{"formula": "(100) crystal plane of beta-phase ZrF4, as a surface", "case": "reaction Zr* + 4 F* + 3 Hacac(g) → Zr vacancy + ZrF(acac)3(g) + 3 HF(g) at a top Zr atom (originally bonded to 6 F), surface area of 1.54 nm² per cell", "xc": "HSE06-D3(BJ)//r²SCAN+rVV10", "remark": "r2SCAN+rVV10 missed its lab check on which materials etch", "overall reaction energy, normalised to the number of atoms removed [eV]": 2.96}
{"formula": "wz-Al0.75Sc0.25N with a cation-site Y concentration of 16.7%", "case": "(0001) epitaxial film, -2% biaxial strain, alloy modeled by one Al28Sc12Y8N48 SQS, polarization reversal of 48 formula units along the lowest path found without constraints", "xc": "r²SCAN+rVV10", "transition-state cell volume normalised by the number of cation sites [Å³]": 24.47, "(c/a)_TS": 1.595, "calculated Eg (at the transition state) [eV]": 3.22}
{"formula": "Al on S's site in free-standing monolayer 2H-MoS2", "xc": "DFT-HSE06", "remark": "not checked against measurements", "formation energy when neutral (from fcc Al and α-S) [eV]": 3.56}
{"formula": "melt-quenched amorphous InGaZnO4 (quench rate 270 K/ps)", "case": "Zn atom (bonded to 5 O at 1.93 to 2.50 Å), melt-quench model no. 2, without defects", "xc": "HSE06 on r²SCAN geometries", "remark": "such values missed their lab check; a learned potential made the glass", "electric quadrupole interaction constant C_Q(⁶⁷Zn) [MHz]": 25.5}
{"formula": "Ru_3 cluster adsorbed on Rh(111)", "case": "no reaction with the surface", "xc": "RPBE", "remark": "the same calculation in r2SCAN+rVV10 missed its lab check; its magnetic state differs between methods", "energy of the heaped or upright form less the flat-lying form [eV]": 1.40}
{"formula": "gas-phase dissociative ionization e⁻ + isoprene → CH2CHC(CH2)2⁺ (rearranged) + H + 2 e⁻", "case": "parent molecule: 2-methyl-1,3-butadiene", "xc": "CCSD(T)//ωB97X-D3(BJ)", "Eth (thermochemical, 0 K) [eV]": 11.94}
{"formula": "gaseous ZnCpMe", "case": "name: (cyclopentadienyl)(methyl)zinc", "xc": "B2GP-PLYP-D3(BJ)//ωB97X-D3(BJ)", "remark": "not checked against measurements", "vertical IP [eV]": 8.64, "adiabatic ionisation potential (AIP) for forming the rearranged cation [eV]": 8.10}
{"formula": "gas-phase dissociation Sn(acac)2 → Sn(acac) + acac", "case": "acac: acetylacetonato", "xc": "B2GP-PLYP-D3(BJ)//ωB97X-D3(BJ)", "remark": "not checked against measurements", "BDE(0 K) [eV]": 3.74}
{"formula": "amorphous InGaZnO_x (In/Ga/Zn molar ratio 5/1/6)", "case": "O atom (neighbours Zn at 2.12 Å (which has 4 O), In at 2.13 Å (5 O), In at 2.16 Å (5 O), Zn at 2.17 Å (5 O); 2.27 Å from the defect) at an O vacancy (charge +2; the missing O was bonded to 1 In and 3 Zn; nearest metals Zn at 2.0 Å, In at 2.3 Å, Zn at 2.4 Å, Zn at 2.5 Å and In at 3.6 Å), spectrum broadened by 1 eV, photon energies calibrated using the experimental ZnO peak", "xc": "LAK with a full core hole on r²SCAN geometries", "remark": "such values missed their lab check; a learned potential made the glass", "oxygen K-edge XAS onset (0.25 Mb cross-section threshold) [eV]": 531.14, "centre of gravity of the oxygen K-edge X-ray absorption spectrum over 528–548 eV [eV]": 538.10, "position of the 1st of 6 absorption peaks at the O K edge [eV]": 532.3, "O K-edge XAS peak position (peak 2 of 6) [eV]": 533.7, "energy of the 3rd of 6 peaks in the O K-edge XAS spectrum [eV]": 537.1, "oxygen K-edge absorption peak energy (4th of 6 peaks) [eV]": 539.3}
{"formula": "Ge-Ge bond cleavage in GeH2(OH)-GeH3 (a cluster model of germanium) by HF2⁻ in aqueous solution", "case": "with 3 extra water molecules treated explicitly, 1 mol L⁻¹ etchant, direct pathway involving no adduct", "xc": "r²SCAN-D4/SMD//B3LYP-D4", "remark": "this method missed its lab check; the vibrations don't confirm a saddle", "ΔG(TS1) vs. separated reactants (Ge-F forms, Ge-Ge breaks, 25 °C) [kJ/mol]": 119.2}
{"formula": "otherwise unpassivated Si(001)-(2×1)", "case": "reaction BH* → B* + H* (decomposition of an adsorbed fragment; the group's H moves to a surface Si atom that is two bonds from its site) bridging the two atoms of one dimer (Si and Si), A = 2.36 nm² per surface cell", "xc": "transition-state theory on r²SCAN+rVV10", "remark": "this method missed its lab check on barriers", "decadic logarithm of the kinetic constant for passing over the barrier, k in s⁻¹, at 400 °C": 0.7, "decadic logarithm of the kinetic constant for passing over the barrier, k in s⁻¹, at 600 °C": 3.5, "decadic logarithm of the kinetic constant for passing over the barrier, k in s⁻¹, at 800 °C": 5.3, "decadic logarithm of the kinetic constant for passing over the barrier, k in s⁻¹, at 1000 °C": 6.5}
{"formula": "loss of one H atom from adsorbed CHNH to the surface, forming CNH* and H*, on Si-terminated WSi2(112) in the tetragonal phase", "xc": "rev-vdW-DF2", "remark": "this method missed its lab check; the surface itself rearranges; the barrier may be too low, as DFT didn't follow the whole path", "forward activation barrier from the adsorbed reactant [eV]": 1.09}
{"formula": "the gas-phase dissociative ionization e⁻ + SbMe2(NHMe) → SbMe(NHMe) + CH3⁺ + 2 e⁻", "xc": "r²SCAN-D4//ωB97X-D3(BJ)", "remark": "not checked against measurements", "Eth (thermochemical, 0 K) [eV]": 12.36}
{"formula": "gaseous CuCp(OH)⁻", "case": "singlet, rearranged, anion of: (cyclopentadienyl)(hydroxo)copper", "xc": "ωB97X-D3(BJ)", "Cu Hirshfeld charge [e]": 0.28}
{"formula": "amorphous Al2O3 surface bearing 7.2 OH groups per nm²", "case": "reaction O-H* + Hf(OtBu)4 → O-Hf(OtBu)3* + tBuOH (Hf(OtBu)4 = tetrakis(tert-butoxo)hafnium), A = 2.22 nm², P = 10 Pa", "xc": "transition-state theory on ωB97M-V//r²SCAN+rVV10", "remark": "r2SCAN+rVV10 missed its lab check on sticking probabilities; an approximate top, which may be no true saddle; includes a surface proton's move; one patch of a glass that a learned potential made; other bonds change too; the slab has a lower form", "Arrhenius activation energy of the surface reaction starting from the adsorbed state at 250 °C [eV]": 0.18, "log10(k/s⁻¹) from the adsorbed state at 250 °C": 10.5}
{"formula": "Al7BN8", "sg": "Cm", "case": "interstitial Cl, an ordered alloy", "xc": "DFT-r2SCAN", "Cl–B nearest-neighbour bond length for charge -1 [Å]": 1.79}
{"formula": "MnO⁺ formation from gas-phase MnOF (e⁻ + MnOF → MnO⁺ + F + 2e⁻)", "xc": "CCSD(T)//ωB97X-D3(BJ)", "remark": "not checked against measurements", "Eth (thermochemical, 0 K) [eV]": 13.54}
{"formula": "amorphous Si3N4 with 4.3×10¹⁴ cm⁻² NH2 and 4.3×10¹⁴ cm⁻² NH", "case": "reaction N-H* + Ru(EtCp)(dmpd) → N-Ru(dmpd)* + EtCpH (Ru(EtCp)(dmpd) = (2,4-dimethylpentadienyl)(ethylcyclopentadienyl)ruthenium) at a full inhibitor layer of acetic acid (bound by AcOH + NH2* → C2H3O2* + NH3; 4.3 per nm²), A = 1.16 nm², P = 10 Pa", "xc": "transition-state theory on ωB97M-V//r²SCAN+rVV10", "remark": "not checked against measurements; a spectator ligand has slipped on or left its metal; its edge-sharing tetrahedra may be unusually reactive; one patch of a glass that a learned potential made; the slab has a lower form; with estimated vibrations", "log10 of the net turnover frequency in s⁻¹ at 150 °C, neglecting competing reactions": -34.8, "log10 of the net turnover frequency in s⁻¹ at 250 °C, neglecting competing reactions": -28.6, "log10 of the net turnover frequency in s⁻¹ at 350 °C, neglecting competing reactions": -24.3}
{"formula": "adsorbate-free Ir (111) facet", "case": "N atom (in N2; bonded to N, and to Ir of the surface) of reacted N2O (split into N2 (on Ir) and O (on Ir)), at a coverage of 0.98/nm²", "xc": "r²SCAN ΔSCF on r²SCAN+rVV10 geometries", "remark": "other products may be lower", "Fermi-referenced N 1s XPS binding energy calibrated to a single measured peak [eV]": 400.64}
{"formula": "electron-induced dipolar dissociation of gaseous CFCl2Br into Br⁻ and CFCl2⁺", "xc": "PBE0-D3(BJ)//ωB97X-D3(BJ)", "remark": "not checked against measurements", "Eth (thermochemical, 0 K) [eV]": 7.39}
{"formula": "cubic scandium rhodium germanide Sc4Rh7Ge6", "sg": "#229", "case": "r2SCAN-relaxed structure", "xc": "LAK + Boltzmann transport with a constant mean free path", "remark": "the same calculation in r2SCAN missed its lab check", "ordinary Hall coefficient R0 in the weak-field limit at 295 K (negative for electron-like carriers) [×10⁻¹⁰ m³/C]": 4.86}
{"formula": "unsupported (111) nanosheet comprising 5 cationic layers of m-HfO2 (P21/c)", "case": "under +3% biaxial strain, clean surfaces", "xc": "PBEsol on r²SCAN+rVV10 geometries", "remark": "not checked against measurements", "surface formation energy (mean of both faces, relative to the equally strained crystal) [J m⁻²]": 1.50, "energy with respect to strain-free monoclinic bulk (P21/c) [meV per cation]": 537.5, "parent-crystal energy at the film's strain, referenced to the bulk monoclinic P21/c phase at zero strain [meV per cation]": 55.7, "abs. face-to-face vacuum-level offset [eV]": 0.00}
{"formula": "amorphous InGaZnO_x (In/Ga/Zn molar ratio 2/1/1)", "case": "Zn atom (bonded to 4 O; 3.26 Å from the defect) at interstitial H (charge -1; as a hydroxyl; nearest metals In at 2.6 Å, Zn at 2.6 Å, In at 2.6 Å, In at 2.6 Å and Zn at 2.7 Å)", "xc": "DFT-r2SCAN", "remark": "such values missed their lab check; a learned potential made the glass; it may ionize in a larger cell; metals trap two of the electrons, and in HSE06 such forms are almost never as stable as charge +1", "electric quadrupole interaction constant C_Q(⁶⁷Zn) [MHz]": -23.0, "ηQ": 0.39}
{"formula": "orthorhombic calcium monosilicide", "sg": "#63", "case": "0.2 atomic percent excess calcium", "xc": "PBEsol + transition-state theory with r²SCAN vibrations", "remark": "the same calculation in r2SCAN missed its lab check on diffusion in compounds; a lower path may exist", "diffusion activation energy Q of Ca along [100] for net transport, not tracer diffusion, at 300 °C [eV]": 2.88, "log10 D_Ca (cm²/s) at 100 °C, ∥ a, net transport, not tracer": -41.1, "log10 D_Ca (cm²/s) at 300 °C, ∥ a, net transport, not tracer": -27.5, "log10 D_Ca (cm²/s) at 400 °C, ∥ a, net transport, not tracer": -23.7}
{"formula": "cubic CuBe intermetallic", "sg": "#221", "case": "APB on (110), R = 1/2[1-11]", "xc": "LDA on r²SCAN geometries", "remark": "the same calculation in r2SCAN missed its lab check", "planar fault energy [mJ/m²]": 345}
{"formula": "F-terminated bixbyite In2O3(111) (3.4 F nm⁻²)", "case": "reaction In(hfac)3* → In vacancy + In(hfac)3(g) at a top In atom (originally bonded to 3 O and 3 F), surface area of 1.78 nm² per cell", "xc": "r²SCAN+rVV10", "remark": "not checked against measurements; a state may be metastable", "desorption energy of the etching product [eV]": 3.37}
{"formula": "the gas-phase dissociation ZrCl3(dmp)⁻ → ZrCl3 + dmp⁻", "case": "dmp: 3-dimethylaminopropyl", "xc": "ωB97M-V//ωB97X-D3(BJ)", "remark": "not checked against measurements", "energy of dissociation at 0 K [eV]": 4.65}
{"formula": "amorphous In-Ga-Zn oxide (In:Ga:Zn = 5:1:3)", "case": "O atom (bonded to 2 In, 1 Ga and 1 Zn at 1.87 to 2.43 Å), defect-free, quenched sample 2", "xc": "r²SCAN with semicore states", "remark": "such values missed their lab check; a learned potential made the glass", "¹⁷O quadrupole coupling constant (C_Q) [MHz]": 1.92}
{"formula": "orthorhombic niobium boride Nb2B3", "sg": "#63", "xc": "rev-vdW-DF2", "nearest-neighbour B-B distance [Å]": 1.800, "shortest boron-niobium distance [Å]": 2.369, "nearest-neighbour Nb-Nb distance [Å]": 2.930}
{"formula": "adsorbate-free Ru (0001) facet", "case": "N atom (in C6H18N3Sn; bonded to 2 C and Sn, and to Ru of the surface; one of 2 alike) of reacted Sn(NMe2)4 (split into C6H18N3Sn (on Ru) and C2H6N (on Ru)), at a coverage of 0.99/nm²", "xc": "PBEsol ΔSCF on r²SCAN+rVV10 geometries", "remark": "not checked against measurements; other products may be lower", "N 1s core-electron binding energy shift (ΔCEBE) relative to N attached to 2 C and one Sn in gaseous TDMASn, corrected by adding the work function of the surface without adsorbates [eV]": 0.19}
{"formula": "TiN(100) (clean surface)", "case": "reaction MoOCl4 → MoOCl3* + Cl* at a full inhibitor layer of pyridine (bound by pyridine → C5H4N* + ½ H2; 4.5 per nm²), A = 1.78 nm², P = 10 Pa", "xc": "transition-state theory on r²SCAN+rVV10", "remark": "not checked against measurements; a product has no bond to the surface, and might desorb; each molecule is taken to wait as the bound ion; its electronic state is in doubt; the adsorbed precursor is ionized, so this holds only at about one per cell; the product can fall back, so it assumes a further step that takes 1 s; with estimated vibrations", "log10 of the net turnover frequency in s⁻¹ at 250 °C, neglecting competing reactions": -3.2, "log10 of the net turnover frequency in s⁻¹ at 400 °C, neglecting competing reactions": -2.9, "log10 of the net turnover frequency in s⁻¹ at 550 °C, neglecting competing reactions": -2.7}
{"formula": "the reaction C2H6* → C2H5* + H* on Al-terminated Al3Ti(110)", "xc": "rev-vdW-DF2", "remark": "not checked against measurements", "reaction energy with each species adsorbed separately [eV]": 0.53}